First-principles data

SrFeO(BO<sub>3</sub>) in P-6, hexagonal; DFT-r2SCAN; formation energy: -2.5 eV/atom
CoMnVN<sub>3</sub> in Cc, monoclinic; DFT-r2SCAN; formation energy: -0.6 eV/atom